The (100) surface of LaCu2GaGe in P4/nmm (6.3 Å film) was studied in HSE (remark: doubtful: it includes the strain energy of another functional's geometry), where its surface energy γ equals 1.35 J/m^2.
A neutral vacancy on the Al sublattice in VAl2Cl8 in No. 15 (44-atom supercell, elemental reference states) was studied in BEEF-vdW (remark: doubtful: it includes the strain energy of another functional's geometry), where its formation enthalpy equals 3.61 eV.
Within GGA-PBEsol, Ge6TeS5 in No. 8 is found to have a theoretical density of 4.857 g/cc, a mean nearest-neighbour (NN) spacing of 2.554 Å, a unit-cell parameter a of 6.864 Å, a lattice constant b of 11.50 Å, a lattice constant c of 6.629 Å and a β (conventional cell) of 108.9 °.
Cu substituting for Ag in YAgS2 in P2/m (1 in 8) was studied in HISS, where its theoretical widest gap in the density of states around EF equals 3.158 eV and its theoretical E_LUMO − E_HOMO equals 3.158 eV.